| Compound | Symmetry | System | Theory | Remark | Result |
|---|---|---|---|---|---|
| Ni$_{2}$Y$_{7}$Se$_{2}$ | Imm2, orthorhombic | - | HSE06 | - | density of states within about 0.4 eV of the Fermi level 0.617 states/eV per atom |
| AlCuGe | F$\bar{4}$3m, cubic | neutral Cu-on-Ge antisite, 24-atom host supercell, chemical potentials taken from the elemental phases | MS0 | doubtful: it includes the strain energy of another functional's geometry | formation energy 0.16 eV |
| SrNiCu2 | R3m | (11-20) surface, 10.3 Å film | HSE06 | - | density of states within about 0.2 eV of the Fermi level 0.369 states/eV per atom |
| GaCuLaMg | F$\bar{4}$3m, cubic | neutral La-on-Mg antisite, 32-atom host supercell, chemical potentials taken from the elemental phases | HSE06 | doubtful: it includes the strain energy of another functional's geometry | formation energy 0.93 eV |
| Pt$_{4}$Ti | Imma, orthorhombic | (001) surface, 14.0 Å thick | HSE06 | - | density of states within about 0.2 eV of the Fermi level 0.521 states/eV per atom |
| Pb8S4Se3Te | P-1 | neutral Pb vacancy (site 2 of 4), 32-atom cell, from the pure elements | BEEF-vdW | doubtful: it includes the strain energy of another functional's geometry | formation energy 2.13 eV |
| Nb2Mo3Se10 | Cm | - | r²SCAN+D3(BJ) | - | computed band gap 0.00 eV |
| YInO3 | P63cm | Ta substituting for Y (site 2 of 2), 1 in 6 | optB86b-vdW | doubtful | net spin moment of the cell 0.250 μB; largest spin moment on one atom 0.020 μB |
| InAgCdMgS$_{4}$ | Cm, monoclinic | - | HSE06 | - | formation energy -0.82 eV/atom |
| MnUO$_{4}$ | Imma, orthorhombic | neutral Mn monovacancy, supercell of 24 atoms | PBEsol | - | mean outward shift of the defect site's first shell of neighbours 0.158 Å; largest shift of a host atom 0.222 Å |
| B$_{4}$P$_{2}$AsSb | R3m, rhombohedral | (11$\bar{2}$0) surface, 6.7 Å thick | PBEsol | - | ionization energy 5.19 eV |
| diplatinum silicide | P31m, trigonal | Pb at the Si position (site 1 of 2), sublattice concentration 1/9 | PBEsol | - | lattice constant a 6.618 Å; lattice constant c 3.555 Å; mean distance from the doped site to its 9 nearest neighbours 2.708 Å; change in volume per atom 4.249 % |
| Pt$_{2}$Hf$_{3}$Se$_{10}$ | C2/m, monoclinic | two-dimensional structure, number of layers: 1 | HSEsol | - | electron affinity 4.48 eV |
| Al$_{3}$PdCo$_{2}$ | P4/mmm, tetragonal | (110) surface, 4.0 Å thick | r²SCAN+rVV10 | - | surface energy 2.16 J/m2 |
| MoNb$_{3}$S$_{7}$Se | R3m, rhombohedral | neutral Nb monovacancy (site 3 of 3), 36-atom host supercell, chemical potentials taken from the elemental phases | HSE06 | doubtful: it includes the strain energy of another functional's geometry | formation energy 6.40 eV |
| Al$_{2}$Ga$_{2}$N$_{3}$P | R3m, rhombohedral | - | HISS | - | density of states within about 0.2 eV of the Fermi level 0.038 states/eV per atom |